{"compound": "Hf2TlC", "space_group": "P63/mmc", "method": "r2SCAN", "plasma energy (a) [eV]": 5.0, "plasma energy (c) [eV]": 1.9}
{"compound": "Ti2GeC MAX phase", "space_group": "P63/mmc", "method": "r2SCAN", "volume [Å³ per atom]": 13.3}
{"compound": "Cu2CoSiO5", "space_group": "C2/m", "system": "at 300 kelvin", "method": "r²SCAN+U", "lattice thermal conductivity (a) [W/(m K)]": 3.8, "lattice thermal conductivity (b) [W/(m K)]": 3.3, "lattice thermal conductivity (c) [W/(m K)]": 5.6}
{"compound": "SrY2Se4", "space_group": "Cmcm", "system": "at 600 K", "method": "r²SCAN+rVV10", "lattice thermal conductivity [W/(m K)]": 1.1, "isotopically pure lattice thermal conductivity [W/(m K)]": 1.1, "lattice thermal conductivity in 100 nm grains [W/(m K)]": 0.95, "lattice thermal diffusivity [mm²/s]": 0.73, "isochoric heat capacity [MJ/(m³ K)]": 1.48, "heat capacity weighted anharmonic linewidth percent of frequency": 5.3}
{"compound": "lithium ytterbium oxide", "space_group": "I41/amd", "method": "r2SCAN", "net magnetic moment [μB per atom]": 0.25}
{"compound": "LaBiSnO6", "space_group": "P-31c", "system": "at 300 kelvin", "method": "r2SCAN", "median free path (heat carriers) [nm]": 38, "median speed (heat carriers) [km/s]": 2.4, "median lifetime (heat carriers) [ps]": 14}
{"compound": "SmPdAs", "space_group": "P63mc", "system": "electrons in the conduction band", "method": "r²SCAN+SOC", "remark": "The undoped crystal's own electrons and holes change the coefficient by 10 μV/K or more up to 10²¹ per cm³ at 300 K, up to 10²¹ at 600 K and up to 10²¹ at 900 K, and the second set's often at heavier doping and lower temperature too. Those values hang on the overlap, and on giving electrons and holes the same relaxation time. r2SCAN can close a real gap. In the DFT code and without spin-orbit coupling, HSE06 gives these bands no gap", "highest power factor over relaxation time (300 K) [×10¹⁰ W/(m K² s)]": 7.9, "highest power factor over relaxation time (600 K) [×10¹⁰ W/(m K² s)]": 19, "highest power factor over relaxation time (900 K) [×10¹⁰ W/(m K² s)]": 18}
{"compound": "MgCdGe2P4", "space_group": "I-4", "system": "electrons in the conduction band", "method": "r²SCAN+SOC", "highest power factor over relaxation time (with a coefficient of at least 100 microvolt per K, 300 K) [×10¹⁰ W/(m K² s)]": 20}